Computed values

| Crystal | Space group | Case | Functional | Remark | Result |
|---|---|---|---|---|---|
| tetragonal Mo2N | I4_1/amd | randomly distributed substitutional Cl on N sites, 12.0 per 100 lattice sites, or 36% of the N sites | PBEsol | the perfect host distorts too; even the perfect host changes shape in PBEsol, so it may not keep this structure; the lattice partly rebuilt itself on relaxing; a cell changed shape, which a film might not allow; not fully relaxed | rms displacement u_rms of atoms from their lattice sites 0.63 Å; largest principal strain against the perfect crystal at equal volume (in any cell, uncertain by up to 2 points) 10.7 % |
| wurtzite AlN containing 16.7 at.% gadolinium relative to total cations | - | (0001) film at -2% biaxial strain, one quasi-random Al40Gd8N48 cell, lowest unconstrained path found for polarization reversal in 48 formula units | LDA | not checked against measurements | switching barrier E_b 74.6 meV per formula unit |
| single W adatom on one layer of pseudomorphic Nb on Mo(110) | - | - | r2SCAN+rVV10 | not checked against measurements; the added element's arrangement is assumed | surface migration energy by the hopping mechanism, easiest direction 0.401 eV |
| amorphous 4:2:3 indium-gallium-zinc oxide | - | In atom (bonded to 6 O at 2.10 to 2.41 Å), defect-free, quenched sample 1 | HSE06 on r2SCAN geometries | such values missed their lab check, which had only other elements; a learned potential made the glass | ¹¹⁵In C_Q -245 MHz |
| SiH2Cl2 adsorbed on a free monolayer of h-BN | - | coverage 0.74 per nm², intact | r2SCAN+rVV10 | - | shortest nonbonded distance from Cl of the adsorbed species to B of the substrate surface 3.52 Å; largest change in Si-Cl bond length on adsorption 0.003 Å; largest change in Si-H bond length on adsorption 0.001 Å |
| an extra H atom in amorphous Ir45Ta55 | - | in one cell, at the most stable site, with nearby atoms Ta 1.90, Ta 1.94, Ta 1.97, Ta 2.29 Å away, without zero-point energy | PBEsol on rescaled r2SCAN geometries | the same calculation in r2SCAN missed its lab check on diffusion barriers; a learned potential made the glass | solution energy per atom at the most stable site relative to H2 gas -0.50 eV |
| γ-InSe | R3m | H on Se's site, on the 3a site with 3 In neighbours at a mean 2.65 Å | DD-RSH-CAM | a further charge may be stable; this method missed its lab check | most positive stable charge 1 e; lowest stable charge state q -1 e |
| NiAl(001)/PbTiO3(001)/NiAl(001) capacitor (P4mm film, Ni-terminated electrodes) under short-circuit boundary conditions | - | 17 cation planes thick, ending in TiO2, CsCl-type NiAl strained to fit the film, abrupt single-domain model | r2SCAN+rVV10 | this method missed its lab check; carriers spilled into the film in r2SCAN+rVV10, so barriers and fields reflect a pinned band edge, not the interface; includes any change in the interface's bonding | electron barrier with polarization pointing away from the electrode minus that with it pointing toward the electrode 1.13 eV; change in electron barrier height on polarisation reversal (away from the electrode minus towards it, rescaled to a thick film) 1.48 eV; effective screening length 0.072 Å |
| GaSb | F-43m | Te on Sb's site at the intrinsic stacking fault on (111), charge +1 | PBEsol on r2SCAN geometries | not checked against measurements | dopant segregation energy at the site closest to the fault plane, taken from the side of the polar fault with the lower dopant energy, negative values meaning segregation is favored -0.026 eV |
| isolated neutral Kr–In diatomic system | - | lowest electronic state found | scalar-relativistic r2SCAN | - | energy of the HOMO with the atoms 3.5 Å apart -2.99 eV |
| alpha-Al2O3 | R-3c | vacancy of Al, charge -2, spin 1/2, about C1 symmetry, nucleus: O with 3 Al at 1.77 to 1.84 Å, 2.7 Å from the atom with the most spin | HSE06 | - | p-projected spin magnetization within the atom's PAW sphere 0.022 electrons |
| the gas-phase oxidative addition RhCp + NH3 → RhH(NH2)Cp | - | - | ωB97X-D3(BJ) | - | Hirshfeld charge on Rh in the product 0.29 e |
| cubic Ir | Fm-3m | suspended (111)-oriented film, 3.11 nm in thickness,, 14 atomic layers, with 7.8 H atoms/nm² adsorbed in an ordered layer on the top face | PBEsol + non-self-consistent spin-orbit coupling on rescaled r2SCAN geometries | - | N(E_F) per atom of the conductor 0.998 states/(eV atom) |
| product complex (PC) for the ligand exchange IrF6(g) + Al(C2H5)3(g) → Ir(C2H5)F5(g) + Al(C2H5)2F(g) | - | quartet | ωB97X-D3(BJ) | - | ΔS with respect to the free reactants at 298 K and 1 bar -135.9 J/(mol K); length of the shorter additional bond between the reactants (F-Al) 1.76 Å; MBO(F–Al) for the shorter additional inter-reactant bond 0.73; F–Al bond length for the longer additional bond between the two reactants 1.92 Å; F-Al Mayer bond index for the longer of the additional bonds between the reactant fragments 0.47; Hirshfeld fragment charge (first reactant) -0.53 e |
| freestanding HfO2 thin film with (111) orientation and 5 cation layers derived from the R3 bulk structure | - | indexed on a 5.1 × 5.1 × 5.1 Å cell, with 1 × (OH⁻ added on the positive face and H⁺ added on the negative face) per 44 Å² cell, faces named by its polarization as cut | r2SCAN+rVV10 | not checked against measurements; the film left that phase as it relaxed, and what it became depends on the search | average M–O_2c bond length on the negative polar face 2.00 Å; mean atoms-in-molecules (AIM) charge per O atom bonded to 2 cations at the negative (P−) polar face -1.28 e; average M–O_3c bond length on the negative polar face 2.13 Å; mean atoms-in-molecules (AIM) charge per O atom bonded to 3 cations at the negative (P−) polar face -1.33 e; average M–O_4c bond length on the negative polar face 2.16 Å; mean atoms-in-molecules (AIM) charge per O atom bonded to 4 cations at the negative (P−) polar face -1.33 e |
| Mo at the Ru(0001)/O-terminated α-quartz SiO2(0001) coincidence interface | - | substituting on the most compressed Ru site, one solute atom per 0.82 nm², matched at 13:4 surface cells, rotated by 13.9°, SiO2 strained by -0.9% and -0.9% | r2SCAN | not checked against measurements; an idealized interface, with no sites tried inside the SiO2 | impurity segregation energy with respect to the substitutional position in bulk Ru (negative = attractive) -0.79 eV |
| isolated neutral Ar–Sr diatomic system | - | lowest electronic state found, spin-unrestricted | scalar-relativistic LDA | unlike r2SCAN's | 2M_S at R = 1 Å 2; 2M_S at R = 1.1 Å 2 |
| gaseous FeH2(CO)2 | - | name: dicarbonyldihydridoiron | ωB97M-V//ωB97X-D3(BJ) | spin-contaminated | energy of the relaxed anion relative to the anion at the neutral geometry -0.38 eV |
| a-SiO2 (4.1 OH/nm²) | - | etch step (*O)2Si(OH)2 + H2O(g) + H2O(g) → (*O)Si(OH)3 + *OH + H2O(g) (H2O breaking the Si-O back bond, with a second H2O as the proton's relay; once the site has reacted with 1 H2O), at the Si that starts bonded to O at 1.61, O at 1.63, O at 1.63 and O at 1.63 Å, whose 1.63 Å bond breaks, 1.45 nm² cell | transition-state theory on HSE06-D3(BJ)//r2SCAN+rVV10 with a CCSD(T) cluster correction | r2SCAN+rVV10 missed its lab check on barriers; a barrierless path may exist; one patch of a glass that a learned potential made; one site of one small amorphous model; the surface is metastable, as it has a lower form | log base 10 of the per-second reaction rate constant of the adsorbed species at 25 °C -13.4; log base 10 of the per-second reaction rate constant of the adsorbed species at 250 °C -2.4; log base 10 of the per-second reaction rate constant of the adsorbed species at 600 °C 3.5 |
| gas-phase dissociative ionization e⁻ + tBuOH → OtBu⁺ (rearranged) + H + 2 e⁻ | - | parent molecule: tert-butanol | r2SCAN-D4//ωB97X-D3(BJ) | - | thermodynamic threshold (T = 0 K) 10.18 eV |
| interstitial O in the Nb(110) subsurface | - | 1.6 O atoms/nm², most stable site 2.15 to 4.3 Å deep | RPBE on rescaled rev-vdW-DF2 geometries | the same calculation in rev-vdW-DF2 missed its lab check on pure metals | E_abs (O reference: H2O(g) − H2(g), exothermic if < 0) -1.06 eV; energy relative to the O adatom 1.08 eV |
| CH3F adsorbate on the aluminum-terminated (001) face of θ-CuAl2 | - | - | rev-vdW-DF2 | this method missed its lab check | adsorption energy E_ads (negative = bound) -0.24 eV; formation energy referenced to gas-phase CH4, HF and H2 0.88 eV |
| orthorhombic ZrSi2 | Cmcm | 0.2 at.% excess Zr | r2SCAN + dilute-defect thermodynamics | this method missed its lab check on diffusion in compounds; a lower path may exist | Q_eff (Zr vacancy, ∥ c, 300 °C), formation plus migration 8.44 eV; total effective activation energy along c for diffusion by vacancy pairs (divacancies) at 300 °C, formation plus migration 5.80 eV; c-axis effective activation energy for diffusion mediated by Zr interstitials at 300 °C, E_f + E_m 4.62 eV |
| Pca2₁ HfO2 with 6.25% Cd on cation sites, compensated by vacancies on 3.12% of O sites | - | stress-free, one quasi-random Hf30Cd2O62 cell, uniform polarization reversal with oxygen crossing the cation planes, through Pbcm | PBEsol | not checked against measurements | switching barrier E_b 155.4 meV per formula unit; total energy change on polarization reversal with the dopant configuration frozen 0.1 meV per formula unit; half of the polarisation reversal 2P_s along the c-axis 63.5 μC/cm2 |
| acid ionization [CoF2(H2O)4](aq) ⇌ H⁺(aq) + [CoF2(OH)(H2O)3]⁻(aq) | - | - | ωB97M-V/SMD//B3LYP-D4 with 12 explicit outer waters | this method missed its lab check; the method's mean absolute error on like measurements is 1.6 log units | pKa value at 25 °C 10.0; standard Gibbs free energy of reaction at 25 °C 57.3 kJ mol⁻¹ |
| one Mn atom on free-standing graphene with a divacancy whose 4 rim atoms each carry one H | - | where it lands | r2SCAN+rVV10 | this method missed its lab check | d_⊥ from the sheet mid-plane 2.10 Å |
| one Cr atom on free-standing monolayer 1H-MoTe2 with one Mo vacancy | - | - | RPBE on r2SCAN+rVV10 geometries | not checked against measurements; a trap on the path costs more to leave; leaving the opening costs more | barrier to cross the sheet from its landing position 0.11 eV |
| B3 (zinc blende) Al0.67Sc0.33N containing 18.8 at.% substitutional Ca (cation-site basis) and 6.25% compensating V_N (N-site basis) | - | stress-free, one quasi-random Al23Sc16Ca9N45 cell | HSE06 on r2SCAN+rVV10 geometries | not checked against measurements | VBM position with the wurtzite VBM as zero, anion-aligned -0.04 eV; conduction band edge position relative to the wurtzite conduction band edge, aligned at the anions -0.18 eV |
| clean (110) facet of W | - | HfCl4 adsorbed on a full inhibitor layer of bis(dimethylamino)dimethylsilane (bound by SiMe2(NMe2)2 → SiC4H12N* + C2H6N*; 1.3 per nm²), less one molecule per cell,, 1.48 nm² cell, gas at 10 Pa | transition-state theory on rev-vdW-DF2//r2SCAN+rVV10 | not checked against measurements; with estimated vibrations | log10 θ_eq of the intact molecule at 250 °C, neglecting reactions 0.0 |
| AlH(CH3)2 adsorbed on Al/Sc-terminated Al3Sc(111) | - | - | optB88-vdW//rev-vdW-DF2 | the same calculation in rev-vdW-DF2 missed its lab check; some starts fell apart, so it may be short-lived | adsorption energy E_ads (negative = bound) -1.59 eV; formation energy relative to Al(s), CH4(g) and H2(g) 0.02 eV |
| AlN(0001), with three F for every four top Al atoms | - | etch step *AlF + *N + HF(g) + H2O(g) → *AlF-F + *N-H + H2O(g) (HF splitting its H-F bond over AlF and N, with H2O as the proton's relay), at a site with one N that starts bonded to Al at 1.91, Al at 1.93, Al at 1.94 and Al at 1.95 Å, 1.00 nm² cell | r2SCAN+rVV10 | not checked against measurements; the polar slab has an unscreened field | simultaneous adsorption energy of both reactant molecules (below zero when bound) -3.99 eV |
| gaseous Se(OMe)⁺ | - | triplet, cation of: methoxoselenium | PBE0-D3(BJ)//ωB97X-D3(BJ) | the singlet is spin-contaminated, so the true gap is probably about twice this | singlet–triplet splitting ΔE_ST (singlet minus triplet, no ZPE) 0.27 eV |